formula & symmetry & functional & result \\
\hline
La5Cr5O14 & C2/c & r2SCAN+U & bulk modulus 166 GPa \\
NO$_5$ScY$_2$Zr & P2$_1$ & HSE06 & calculated least direct gap 4.31 eV; calculated band gap with spin-orbit coupling 4.22 eV \\
copper zirconate & Pnma & HSE06 & calculated least direct gap 3.46 eV; calculated band gap with spin-orbit coupling 3.36 eV \\
Al$_2$MgN$_4$Si & Pmn2$_1$ & r2SCAN & density 3.22 g/cm³; cohesive energy 5.59 eV/atom \\